{"compound": "InGaZnO4 (amorphous)", "system": "Ga atom (bonded to 4 O; 2.81 Å from the defect) at interstitial H (charge -1; as a hydroxyl; nearest metals Zn at 2.6 Å, Ga at 2.7 Å, In at 2.7 Å, Zn at 2.8 Å and Ga at 2.8 Å)", "method": "LAK on r2SCAN geometries", "remark": "such values missed their lab check; a learned potential made the glass; metals trap two of the electrons, and in HSE06 such forms are almost never as stable as charge +1", "C_Q(⁷¹Ga) [MHz]": 17.2}